First-principles data

Calculations on ferroelectric LiNbO3 [R3c] (-0.5% biaxial strain in the (11-20) plane) with DFT (PBEsol) yield a ΔE vs. the undeformed cell of 0.404 meV/atom and an average in-plane stress (tensile positive) of -1.248 GPa.

With DFT (r2SCAN), we obtain for Cs2GeF2Cl4 [I4/mmm] a computed bandgap of 3.63 eV.

Calculations on SnRhZrLi [No. 216] (-2.25% biaxial (001) strain at constant perpendicular cell length) with LDA (VWN) yield a computed bandgap of 1.38 eV.

With SevenNet-0 (machine-learned potential), we obtain for TaNb3C4 [Pm-3m] a bulk modulus B of 303 GPa.

With hybrid DFT (HSE06), we obtain for ReMn2Ga [Fm-3m] (remark: doubtful: the cells may be in different spin or electronic states, so their differences needn't come from the stated change) an average DOS within approximately ±0.2 eV of the Fermi level of 0.237 states/eV per atom and a mean Fermi speed of 3.511 10⁵ m/s.

With PET-OMat-S (machine-learned potential), we obtain for Al2Cs2As2S [No. 12] (remark: without LO-TO splitting) a highest optical phonon frequency at Γ of 385 cm^-1.

Calculations on CuBaSi2 [No. 166] with DFT (LDA) (remark: doubtful) yield a mean Fermi speed of 6.091 10⁵ m/s.

Calculations on TiHf3Se5Te3 [No. 156] (pressurized to 4 GPa) with hybrid DFT (HSE06) yield a computed bandgap of 0.00 eV.

With hybrid DFT (HSE06), we obtain for zinc blende SiGe (under biaxial strain of +1% in the (111) plane) a computed min. direct gap of 2.323 eV.

With PET-OMAD-S (machine-learned potential), we obtain for CsRhSe2 [R3m] a formation energy of -0.71 eV atom⁻¹.

With DFT (PBEsol), we obtain for PdIr [No. 166] an atomic volume of 14.2 Å³/atom.

With DFT (PBEsol), we obtain for Sn3InMo2 [No. 42] a bulk modulus B of 123 GPa.